Simulation summary

Q: What does HSE give for a Sb_Cd center in wurtzite cadmium selenide (remark: a charge may not be stable)?
A: The zero phonon line (electron capture at charge +2) is 1.33 eV, the relaxation energy (electron capture at charge +2) is 0.40 eV, the mean phonon energy (electron capture at charge +2) is 23 meV, the lower bound on the Huang Rhys factor (electron capture at charge +2) is 17.7, the classical barrier to nonradiative capture (electron capture at charge +2) is 0.53 eV and the emission peak if radiative (electron capture at charge +2) is 0.93 eV.